Formula & Symmetry & System & Method & Band gap by G0W0 from HSE06 with spin-orbit coupling [eV] & Splitting of the conduction edge between the spins by G0W0 from HSE06 with spin-orbit coupling [eV] & Margin from the conduction edge up to the lowest empty d level by G0W0 from HSE06 with spin-orbit coupling [eV] \\
\hline
Mg6VO7 & R-3 & start: HSE06 & spin-polarised G₀W₀@HSE06 (with r²SCAN+U's spin-orbit coupling added) & 4.50 & 0.00 & 1.98 \\
nickel monoxide & Fm3̄m, No. 225 & start: HSE06 & spin-polarised G₀W₀@HSE06 (with r²SCAN+U's spin-orbit coupling added) & 5.00 & 0.00 & 0.55 \\
Fe1 Mn2 O3 & I4̄m2, No. 119 & start: HSE06 & spin-polarised G₀W₀@HSE06 (with PBEsol+U's spin-orbit coupling added) & 1.17 & 0.00 & 2.50 \\